DFT results

We ran optB86b-vdW on SrMn2Bi2 (I4/mmm) (at 0.5 GPa) and found that its V/N is 26.1 Å3/atom.
We ran rVV10 on P1 Se2 (C2, No. 5) and found that its lowest zone-center optical phonon frequency (negative if imaginary) is 27.13 cm^-1.
We ran r2SCAN on Ba2 Cu1 Pt1 (Amm2, No. 38) and found that its polycrystalline shear wave velocity is 1.422 km s⁻¹ and its elastic-constant Debye temperature T_D is 150.8 K.
We ran HSE06 on Nb6 Ti2 Zr1 (Fmmm, No. 69) and found that its density of states N(E) averaged over approximately E_F ± 0.4 eV is 1.201 states/eV per atom, its ω_max(Γ) of the simulation cell is 192.1 cm^-1 and its mixing energy relative to TiNb2 and ZrNb2 in the I4/mmm structure is 14.68 meV atom⁻¹.
When Pt3 S1 Se2 Te3 (P3m1, No. 156) (+2% uniaxial strain along [1-100]) is calculated with r2SCAN+D3(BJ) (remark: without LO-TO splitting), the highest-frequency Γ mode without LO–TO splitting is 278 cm^-1.
We ran HSE06 on Sn1 Ti2 (P6_3/mmc, No. 194) (-1.5% biaxial strain in the (0001) plane) (remark: without LO-TO splitting) and found that its highest-frequency Γ mode without LO–TO splitting is 294 cm^-1.
When Mg5S4Te (I-4) is calculated with SevenNet-l3i5 (machine-learned potential), the formation enthalpy is -1.29 eV atom⁻¹.
We ran PBEsol on Ir2 Ru1 Si2 (P-3m1, No. 164) and found that its elastic modulus C33 is 321.9 GPa, its elastic modulus C44 is 128.0 GPa, its orientationally averaged unscreened plasma frequency is 6.145 eV, its in-plane Drude plasma frequency is 6.629 eV, its c-axis unscreened plasma energy is 5.040 eV and its product of resistivity and electron mean free path, averaged over directions is 9.284 10⁻¹⁶ Ω m².
When Ag1 Hf1 Zr4 (P4/mmm, No. 123) is calculated with r2SCAN, the lattice constant a is 3.193 Å, the lattice parameter c is 12.99 Å, the mass density is 8.169 g/cm³ and the average nearest-neighbor distance is 3.103 Å.
We ran optPBE-vdW on Cu1 Ga1 W2 (Pmmm, No. 47) and found that its formation enthalpy is 0.31 eV atom⁻¹.
We ran HSE03 on IrPS (P213) (+3.6% uniaxial strain along [001]) and found that its calculated bandgap is 2.52 eV.
When C2 Si1 Ta2 V1 (I4mm, No. 107) is calculated with r2SCAN, the mass density is 9.739 g/cm³, the average nearest-neighbor distance is 2.198 Å, the lattice constant a is 3.000 Å, the lattice parameter c is 17.62 Å and the average V-site bond length (5 nearest neighbors) is 2.117 Å.
When Mn3Co4Ge2 (P-3m1) is calculated with PET-OMat-S (machine-learned potential) (remark: without LO-TO splitting), the highest-frequency Γ mode without LO–TO splitting is 272 cm^-1.
We ran PBEsol on Ca1 Se2 Sn1 (P4/mmm, No. 123) (remark: doubtful) and found that its mixing energy relative to SnSe and CaSe in the Fm-3m structure is -4.884 meV atom⁻¹.
When B1 YN (+1% biaxial strain in the (001) plane) is calculated with r2SCAN, the lowest zone-center optical phonon frequency (negative if imaginary) is 163.5 cm^-1.
When Mn1 S6 V2 (C2/m, No. 12) is calculated with r2SCAN+D3(BJ), the net magnetic moment μ is 0.56 μB per atom.